Calculated properties

We ran r2SCAN+D3(BJ) on InNaRbKF<sub>6</sub> (space group F-43m, cubic) (remark: doubtful: the cell and its end members may not have kept one structure) and found that its ΔE<sub>mix</sub> vs. Fm-3m Rb<sub>2</sub>NaInF<sub>6</sub> and Fm-3m K<sub>2</sub>NaInF<sub>6</sub> is 1.000 meV per atom.